tetragonal Cs$_{2}$NpI$_{2}$Br$_{4}$ [I4/mmm, #139] was studied in HSE, where its calculated minimum vertical gap between the valence and conduction bands equals 2.67 eV.
Within r²SCAN, tetragonal Ir$_{4}$Zn$_{3}$Ga [I4/mmm, #139] is found to have an electric field gradient V$_{zz}$ at Ga of 0.05 ×10²¹ V/m², an EFG asymmetry parameter η at the Ga site of 0.00, an absolute value of the nuclear quadrupole coupling constant of gallium of 0.214 MHz and a highest nuclear quadrupole resonance frequency of gallium of 0.107 MHz.
Within r²SCAN, monoclinic Mg$_{8}$Ir$_{2}$Ag [C2/m, #12] is found to have a Fermi-level DOS including spin-orbit effects of 0.34 per eV per atom.
tetragonal TaCuAu$_{2}$ [P4/mmm, #123] was studied in r²SCAN, where its E$_{f}$ equals -0.06 eV/atom.
Within r²SCAN, rhombohedral Sc$_{4}$Pt$_{2}$Al [R$\bar{3}$m, #166] is found to have a modulus of rigidity (G) of 39.3 GPa, an E of 105 GPa, a Poisson ratio (ν) of 0.34, a ρ of 7.13 g cm⁻³, a bulk modulus −V(∂P/∂V) of 108 GPa and a universal anisotropy index (5G_V/G$_{R}$ + K$_{V}$/K$_{R}$ − 6) of 0.39.
hexagonal SrCo$_{3}$B$_{2}$ [P6/mmm, #191] was studied in r²SCAN, where its interband imaginary permittivity ε″ at 0.5 eV equals 46, its interband imaginary permittivity ε″ at 0.75 eV equals 33, its interband imaginary permittivity ε″ at 1 eV equals 18, its interband imaginary permittivity ε″ at 1.25 eV equals 23, its interband imaginary permittivity ε″ at 1.5 eV equals 21 and its interband imaginary permittivity ε″ at 2 eV equals 14.
Within r2SCAN + spin-orbit coupling, monoclinic BiSnF$_{7}$ [P2$_{1}$/c, #14] is found to have a spin splitting ΔE$_{VB}$ of 0.00 meV, a valence-band spin-splitting strength α$_{v}$ of 0.00 eV Å, a spin splitting Δ$_{CB}$ of 0.00 meV and a spin-splitting coefficient α$_{CB}$ of 0.00 eV Å.
Within r²SCAN, Zr10In3Sb3 [P-62m] is found to have an E$_{f}$ of -0.61 eV/atom.
Within r²SCAN, orthorhombic Mn$_{6}$Co$_{5}$Ga [Cmmm, #65] is found to have an electronic density of states at the Fermi level N(E$_{F}$) of 0.39 per eV per atom.
Within r²SCAN, SrMgF4 [P21] is found to have an electron effective mass m* parallel to the reciprocal axis a* of 0.52 m0, an electron mass parallel to the b-axis of 0.56 m0 and an electron m* (∥ c) of 0.59 m0.
Within r2SCAN+rVV10 shifted to the HSE06 gap, triclinic C$_{18}$H$_{10}$Ca$_{2}$CuO$_{14}$ [P$\bar{1}$, #2] is found to have a direct optical absorption onset E$_{onset}$ at 1 μm⁻¹ of 4.19 eV, a calculated absorption edge offset above E$_{g}$ of 0.61 eV, a direct optical absorption onset E$_{onset}$ at 10 μm⁻¹ of 4.94 eV, a coefficient of direct absorption for 589 nm light of 0.00 per μm and a theoretical maximum power conversion efficiency of a 0.5 μm thick solar cell from direct absorption of 0.5 %.
Within r²SCAN, Ta4CoSi [I422] is found to have an electronic density of states at the Fermi level N(E$_{F}$) of 0.77 per eV per atom.
Within r²SCAN, Nb3Te [Pm-3n] is found to have a reflectivity for light of wavelength 450 nm of 56 %, a reflectivity for light of wavelength 550 nm of 63 %, a reflectivity for light of wavelength 633 nm of 63 % and a reflectivity for light of wavelength 650 nm of 62 %.
Within r²SCAN, orthorhombic EuZnSn [Pnma, #62] is found to have a Eu 5d partial density of states at the Fermi level per eV per Eu atom of 0.33, a Eu 4f partial density of states at the Fermi level per eV per Eu atom of 0.28, a Zn 3d partial density of states at the Fermi level per eV per Zn atom of 0.005, a Sn 5s partial density of states at the Fermi level per eV per Sn atom of 0.009 and a Sn 5p partial density of states at the Fermi level per eV per Sn atom of 0.18.
cubic AgBi$_{5}$Te$_{8}$ [F$\bar{4}$3m, #216] was studied in r2SCAN + spin-orbit coupling, where its spin splitting ΔE$_{VB}$ equals 39 meV, its spin splitting Δ$_{CB}$ equals 260 meV and its spin-splitting coefficient α$_{CB}$ equals 1.9 eV Å.
Within r2SCAN+rVV10, monoclinic K$_{2}$Zr$_{3}$Cl$_{9}$ [C2/m, #12] is found to have a volume magnetization μ$_{0M}$ of 0.063 T.